| Formula | Symmetry | Functional | L* | CIELAB a* (+ red, − green) | b* | C* |
|---|---|---|---|---|---|---|
| trigonal PdPtAl3 intermetallic | P3m1, No. 156 | DFT (r2SCAN) | 76 | -7 | 9 | 12 |